First-principles data

a Pd cluster with 5 atoms on θ-TaN(0001), the next N sites being fully occupied by NH (most stable 3D or vertical isomer) was studied in GGA-PBEsol (remark: an idealized termination), where its minimum Pd–Pd distance within the cluster equals 2.54 Å, its shortest interatomic distance to H in the surface equals 2.01 Å, its Bader charge transfer from the cluster to the support (positive when the cluster loses electrons) equals 0.01 e, its cluster net spin magnetic moment from Hirshfeld analysis equals 0.6 μ_B and its adhesion energy from a single-point free-cluster reference at the supported geometry (positive if bound) equals 2.05 eV.